Q: What does AM05 give for Al1 Mg3 Pd4 (space group Im-3m) (remark: doubtful: it includes the strain energy of another functional's geometry)?
A: The mixing energy relative to PdAl and PdMg in the Pm-3m structure is -12.35 meV atom⁻¹.

Q: What does AM05 give for Al1 Mg1 Pd2 (space group P4/mmm) (remark: doubtful: it includes the strain energy of another functional's geometry)?
A: The mixing energy relative to PdAl and PdMg in the Pm-3m structure is -21.18 meV atom⁻¹.